DFT results

r2SCAN+SOC run on HfAuIn in Cmcm, (001) facet, 5.1 Å film finished: D(E) averaged from about 0.2 eV below to about 0.2 eV above EF = 0.763 states/eV per atom
PET-OMat-S (machine-learned potential) run on Ba2Ca4AlPb in P-1 finished: volume = 40.3 Å³/atom
r²SCAN run on rhombohedral BaTiO3, Ru_Ti defect, 1 in 9 finished: substitution energy = 7.07 eV
r²SCAN run on BaSrGe3 in Cmcm, (001) facet, 4.2 Å film finished: surface energy per unit area = 0.59 J m-2
GGA-PBEsol run on MnPt4Zn3 in Pmmm finished: calculated VBM–CBM gap = 0.00 eV
MS-PBEl run on Ti2Co, (001)-oriented film, about 10 Å thick ({100} on the underlying cubic axes) finished: magnetic moment per atom = 0.50 μB per atom
WC run on YPt2In in P21/m, (010) facet, 8.7 Å film finished: D(E) averaged from about 0.2 eV below to about 0.2 eV above EF = 0.445 states/eV per atom
GGA-PBEsol run on Al2BAs3 in I-4m2, Zn substituting for B, 1 in 5 finished: substitution energy = -1.41 eV
GGA-PBEsol run on Nb4NiInC2 in P-6m2, (11-20) facet, 6.2 Å film finished: E_vac − EF = 3.64 eV
HISS run on V3Mo, (100)-oriented film, about 9 Å thick ({100} on the underlying cubic axes) finished: D(E) averaged from about 0.2 eV below to about 0.2 eV above EF = 0.719 states/eV per atom
SCAN+rVV10 run on MoSi2O6 in C2/c, (001) facet, 9.7 Å film finished: VBM depth below vacuum = 7.26 eV
HSE run on ordered Mg0.5Cd0.5S0.25Te0.75 in Cm, (010) facet, 6.7 Å film finished: electron affinity χ = 3.30 eV